Simulation summary

| Compound | Space group | Case | Theory | Remark | C$_Q$(¹¹⁵In) [MHz] | Voronoi spin population of the atom [electrons] |
|---|---|---|---|---|---|---|
| bixbyite In2O3 | Ia-3 | C on O's site next to Ga on In's site, charge +3, spin 1/2, on the In site with 6 O at a mean 2.19 Å, about C1 symmetry, nucleus: In with 5 O at 2.06 to 2.17 Å, 3.53 Å from the atom with the most spin | DD-PBE0 on HSE06 geometries | probably depends on the cell's size | 66.5 | 0.056 |